crystal	symmetry	theory	d_min(O–first shell) [Å]	first-shell O bond distance (max.) [Å]
NiVO4	P2/c	r²SCAN	1.780	2.019
XeC2O4F2	C2/m	rVV10	1.173	1.173
CrO2Cl2	P21	HSE06+D3	1.550	1.551
MgBi2O4	C2/m	HSE	2.033	2.334